{"formula": "KLiTe2Zn", "sg": "I-4m2, no. 119", "xc": "HSE", "theoretical band gap E_g [eV]": 2.4}
{"formula": "(11-20)-oriented CoCu3Ni3 surface", "sg": "R3m, no. 160", "case": "6.2 Å slab", "xc": "GGA-PBEsol", "theoretical band gap E_g [eV]": 0.0}
{"formula": "Ag6AuZn2", "case": "(110)-oriented film, thickness t ≈ 11 Å (ordered-cell indices)", "xc": "r²SCAN", "theoretical band gap E_g [eV]": 0.0}
{"formula": "(100)-oriented F6K2NaSc surface", "sg": "I4/m, no. 87", "case": "8.9 Å slab", "xc": "HSE", "theoretical band gap E_g [eV]": 6.8}
{"formula": "(11-20)-oriented AcSe2Tl surface", "sg": "R-3m, no. 166", "case": "13.5 Å slab", "xc": "HSE", "theoretical band gap E_g [eV]": 2.3}
{"formula": "copper(II) sulfate", "sg": "P2_1/m, no. 11", "case": "atomically thin sheet, 3-layer", "xc": "HSE06+D3(BJ)", "remark": "not the ground state", "theoretical band gap E_g [eV]": 3.4}
{"formula": "AsNb2PRh2", "sg": "P2_1/m, no. 11", "xc": "HSE", "theoretical band gap E_g [eV]": 0.0}
{"formula": "(010)-oriented MgO5Zn4 surface", "sg": "Immm, no. 71", "case": "6.4 Å slab", "xc": "HSE", "theoretical band gap E_g [eV]": 2.8, "measured": "Zn0.8Mg0.2O (alloy, wurtzite, P63mc): optical gap 3.75 eV (film, 300 K, nominal composition, Mg fraction 0.1725 by EDX, Tauc plot of absorption)"}
{"formula": "CNSiTi4", "sg": "Cmc2_1, no. 36", "xc": "HSEsol", "theoretical band gap E_g [eV]": 0.0}
{"formula": "(11-20)-oriented BiInNi3 surface", "sg": "P-6m2, no. 187", "case": "6.4 Å slab", "xc": "GGA-PBEsol", "theoretical band gap E_g [eV]": 0.0}
{"formula": "(001)-oriented Mo2V7W2 surface", "sg": "C2/m, no. 12", "case": "11.4 Å slab", "xc": "HSE", "theoretical band gap E_g [eV]": 0.0}
{"formula": "(001)-oriented stannic oxide surface", "sg": "Pnma, no. 62", "case": "16.9 Å slab", "xc": "HISS", "theoretical band gap E_g [eV]": 4.0, "measured": "bulk SnO2 (tetragonal, P42/mnm): band gap 3.6 eV"}